DFT results

compound	symmetry	system	theory	remark	result
fluorite-type NiSi2	-	migration of the Ge_Ni–V_Ni pair	r2SCAN	In r2SCAN the search met a form with two or more host atoms on other elements' sites, 3.1 eV under the path's top	migration energy (E_m) for three-dimensional transport 3.33 eV; energy of the highest-lying transition state in which the impurity atom moves 0.85 eV
diamond-cubic Ge	-	diffusion of interstitial Sb, q=+1	HSE06	-	migration energy (E_m) for three-dimensional transport 0.91 eV
LiTaO3	-	N migration by the vacancy mechanism, rhombohedral, on O's site, paired with a vacancy of O, charge +1	HSE06	this method missed its lab check	diffusion barrier in the (0 0 1) plane 1.84 eV
Y2O3	Ia-3	Sn migration by the interstitial mechanism, bixbyite, charge 0	r2SCAN	The lowest form's or the saddle's largest moves, in the smaller cell and then in HSE06, add up to over 0.8 Å, so HSE06's value is less sure	migration energy (E_m) for three-dimensional transport 1.54 eV